Formula  Space group  System  Functional  Result
Ba2LaCu3O7  Pmmm  P = 10 GPa  DFT-LDA  density of states within about 0.4 eV of the Fermi level 0.316 states/eV per atom
Rb12IClBr10  C2/m  P = 4.5 GPa  r2SCAN meta-GGA  mean electron mass 0.31 electron masses